- Fe3As [P63/mmc]: DFT-PBEsol density of states within about 0.2 eV of the Fermi level 0.982 states/eV per atom, spin polarisation near the Fermi level -19.22 %, largest spin moment on one atom 2.017 μB
- tetragonal InAlS<sub>2</sub> (1 0 0) surface [No. 140], 7.8 Å film: DFT (LDA) density of states within about 0.2 eV of the Fermi level 0.091 states/eV per atom
- tetragonal HfCu<sub>2</sub>Si<sub>2</sub> [No. 139]: DFT (LDA) density of states within about 0.2 eV of the Fermi level 0.255 states/eV per atom
- USiS [P4/nmm]: DFT-HSE06 density of states within about 0.2 eV of the Fermi level 0.265 states/eV per atom, spin polarisation near the Fermi level 21.00 %, largest spin moment on one atom 2.033 μB